Simulation summary

- GeBr4 on an otherwise clean Cu(111) surface, coverage 1.14 per nm², reacted: split into GeBr2 (on Cu) and 2 × Br (on Cu), 2 Br-Ge bonds opened: r2SCAN+rVV10 ΔEc,nl on adsorption (nonlocal dispersion term) -0.92 eV